According to PBEsol on rescaled r²SCAN geometries, a free-standing 1.24 nm thick (111) film of TiSi2 (Fddd) (with a the shortest axis and c the longest, 20 atomic layers, both faces Si-terminated and cut 0.28 Å above the next Si layer, with 4.4 F atoms/nm² adsorbed in an ordered layer on the top face, 300 K, current along [10-1]) (remark: not checked against measurements) has a ballistic conductance per unit width at E − E_F = -0.2 eV of 6.03 G₀/nm, a ballistic conductance per unit width at E − E_F = -0.1 eV of 5.84 G₀/nm, a ballistic conductance per unit width at E − E_F = +0.1 eV of 5.80 G₀/nm and a ballistic conductance per unit width at E − E_F = +0.2 eV of 5.71 G₀/nm.